Calculated properties

Crystal & Symmetry & Functional & Result \\
\hline
K6AgF12 & R-3, no. 148 & r2SCAN & electron density of states mass 5.9 m_e; effective density of conduction states at 300 K 3.6e+20 per cm³; distance to the next conduction band of its spin 0.01 eV; distance to the conduction bottom of the other spin 1.08 eV; hole mass 30 m_e; hole density of states mass 16 m_e \\
LiCrS2 & P-3m1 & r2SCAN & electron density of states mass 4.1 m_e; effective density of conduction states at 300 K 2.1e+20 per cm³; distance to the next conduction band of its spin 0.12 eV; hole mass 3.7 m_e; hole density of states mass 7.9 m_e; effective density of valence states at 300 K 5.5e+20 per cm³ \\
C4H10Cl2S2Zn & P2_1/c, no. 14 & r²SCAN+rVV10 & electron density of states mass 5.7 m_e; effective density of conduction states at 300 K 3.4e+20 per cm³; distance to the next conduction band 0.00 eV; hole mass 5.0 m_e; hole density of states mass 6.6 m_e; effective density of valence states at 300 K 4.2e+20 per cm³ \\
KCu2VSe4 & Ama2, no. 40 & r2SCAN & electron density of states mass 5.3 m_e; effective density of conduction states at 300 K 3.1e+20 per cm³; distance to the next conduction band 0.00 eV; hole mass 1.2 m_e; hole density of states mass 1.7 m_e; effective density of valence states at 300 K 5.7e+19 per cm³ \\
Ba2Ag2F7 & C2/m, no. 12 & r2SCAN & electron density of states mass 15 m_e; effective density of conduction states at 300 K 1.4e+21 per cm³; distance to the next conduction band of its spin 3.14 eV; distance to the conduction bottom of the other spin 3.12 eV; hole mass 8.7 m_e; hole density of states mass 4.5 m_e \\
CsGa(SO4)2 & P-3, no. 147 & r2SCAN & electron density of states mass 0.64 m_e; effective density of conduction states at 300 K 1.3e+19 per cm³; distance to the next conduction band 1.94 eV; hole mass 4.6 m_e; hole density of states mass 6.9 m_e; effective density of valence states at 300 K 4.6e+20 per cm³ \\
BaB2Se4 & I4/m & r2SCAN & electron density of states mass 4.4 m_e; effective density of conduction states at 300 K 2.3e+20 per cm³; distance to the next conduction band 0.00 eV; hole mass 0.89 m_e; hole density of states mass 2.5 m_e; effective density of valence states at 300 K 1e+20 per cm³ \\
C7H4N2O2Se & P2_1, no. 4 & r²SCAN+rVV10 & electron density of states mass 7.6 m_e; effective density of conduction states at 300 K 5.2e+20 per cm³; distance to the next conduction band 0.03 eV; hole mass 4.5 m_e; hole density of states mass 4.1 m_e; effective density of valence states at 300 K 2.1e+20 per cm³ \\